When rhodium on the beryllium site in B3 beryllium sulphide (1/27 substitution) is calculated with hybrid DFT (HSE06), the calculated energy gap between occupied and unoccupied states is 1.696 eV, the M_tot per cell is 3 Bohr magnetons and the largest single-site spin moment (m_max) is 1.674 Bohr magnetons.
We ran hybrid DFT (HSE06) on a neutral Sb vacancy (site 7 of 7) in InGa5AlSb7 (Cm) (28-atom cell) and found that its calculated energy gap between occupied and unoccupied states is 0.000 eV.
We ran optB88-vdW on gallium on the germanium site in kesterite-type Cu2ZnGeTe4 (1/5 substitution) and found that its calculated energy gap between occupied and unoccupied states is 0.000 eV.
When sulfur on the bromine site (site 2 of 5) in monoclinic CsHf2Br9 (No. 13) (1/36 substitution) is calculated with DFT (r2SCAN), the calculated energy gap between occupied and unoccupied states is 1.005 eV.
We ran vdW-DF2 on tin on the antimony site (site 6 of 8) in monoclinic ordered In0.75Ga0.25Sb (No. 8) (1/24 substitution) and found that its calculated energy gap between occupied and unoccupied states is 0.000 eV.
When Pb substituting for Al in SrAl2P2 (P63/mmc) (1 in 12) is calculated with DFT (LDA), the calculated energy gap between occupied and unoccupied states is 0.000 eV.
We ran TM on a neutral H interstitial in WMo2VTe8 (P-6m2) (36-atom cell) (remark: doubtful: the moment doesn't fit the electron count, so bands are partly filled on this k-mesh) and found that its calculated energy gap between occupied and unoccupied states is 0.000 eV.
We ran BEEF-vdW on a neutral arsenic monovacancy (site 5 of 5) in orthorhombic InGa6As5Sb2 (No. 44) (supercell of 28 atoms) and found that its calculated energy gap between occupied and unoccupied states is 0.000 eV.
When a neutral indium monovacancy (site 1 of 2) in rhombohedral In2GaN3 (No. 146) (supercell of 24 atoms) is calculated with DFT (LDA), the calculated energy gap between occupied and unoccupied states is 0.000 eV.
We ran HSE12s on a neutral tellurium interstitial in hexagonal CaMo6Te6 (No. 174) (supercell of 26 atoms) (remark: doubtful: a hybrid seldom loses a moment, so this one has probably kept a false state from its start) and found that its calculated energy gap between occupied and unoccupied states is 0.000 eV, its M_tot per cell is 0.000 Bohr magnetons and its largest single-site spin moment (m_max) is 0.882 Bohr magnetons.
When arsenic on the oxygen site (site 5 of 6) in triclinic Sr4Hf3TiO12 (No. 2) (1/24 substitution) is calculated with hybrid DFT (HSE06), the calculated energy gap between occupied and unoccupied states is 1.774 eV, the M_tot per cell is 1 Bohr magnetons and the largest single-site spin moment (m_max) is 0.443 Bohr magnetons.
When a neutral strontium monovacancy in monoclinic SrGeN2 (No. 14) (supercell of 32 atoms) is calculated with ωB97X, the calculated energy gap between occupied and unoccupied states is 6.473 eV, the M_tot per cell is 2 Bohr magnetons and the largest single-site spin moment (m_max) is 0.597 Bohr magnetons.
We ran r2SCAN+rVV10 on a neutral cobalt monovacancy in orthorhombic CoGeTe (No. 61) (supercell of 24 atoms) (remark: doubtful: the moment doesn't fit the electron count, so bands are partly filled on this k-mesh) and found that its calculated energy gap between occupied and unoccupied states is 0.000 eV.
We ran DD-r2SCANH on germanium on the zinc site in rocksalt zinc(II) oxide (1/16 substitution) and found that its calculated energy gap between occupied and unoccupied states is 1.583 eV.
We ran DD-r2SCANH on a neutral molybdenum monovacancy in orthorhombic molybdic oxide (No. 52) (supercell of 32 atoms) and found that its calculated energy gap between occupied and unoccupied states is 1.897 eV.
We ran r2SCAN+D3(BJ) on a neutral arsenic monovacancy (site 5 of 7) in rhombohedral In4Al4PAs7 (No. 160) (supercell of 48 atoms) (remark: doubtful: the moment doesn't fit the electron count, so bands are partly filled on this k-mesh) and found that its calculated energy gap between occupied and unoccupied states is 0.000 eV.